Calculated properties

- LiNa3C2O6 [Cm, no. 8]: DFT-r2SCAN (remark: doubtful: it includes the strain energy of another functional's geometry) energy of mixing from Na2CO3 and Li2CO3 in the C2/m structure 27.11 meV/atom